Simulation summary

compound	space group	method	remark	electron effective mass m* [m_0]
calcium aluminum oxide (Ca3Al2O6)	I4/mmm, #139	HSE06 with spin-orbit coupling where it matters, over all directions	-	0.60
praseodymium protactinium oxide (PrPaO4)	I41/amd, #141	HSE06 with spin-orbit coupling where it matters, over all directions	without spin-orbit coupling	2.16
BeGeP2	I-42d, #122	r²SCAN, without spin-orbit coupling, over all directions	-	0.40
GeMg2N4Si	Pc, #7	DFT (r2SCAN)	-	0.32
Na2O6SnTe	P21/c, #14	r²SCAN, without spin-orbit coupling, over all directions	-	0.49
olivine-type Ca2GeO4	-	r²SCAN, without spin-orbit coupling, over all directions	-	0.48
N8Si5Sr2	Pmn21, #31	HSE06 with spin-orbit coupling where it matters, over all directions	-	0.79
GaO3Si	C2/c, #15	r²SCAN+rVV10	-	1.84